Calculated properties

formula, case, method, remark, computed doped-minus-undoped band gap difference using the host-like band edges [eV]
"GaP:Se (F-43m, N_Se = 7.7×10²⁰ cm⁻³, 3.12% of P sites)", "periodic array of neutral dopants, at the undoped r2SCAN lattice, no spin-orbit coupling", TASK on r²SCAN geometries, the same calculation in HSE06 missed its lab check, -0.019
AlSb (F-43m) with C on 6.25% of the Sb sites (1.1×10²¹ cm⁻³), "periodic array of neutral dopants, at the undoped r2SCAN+rVV10 lattice, no spin-orbit coupling", HSE06 on r²SCAN geometries, this method missed its lab check, -0.150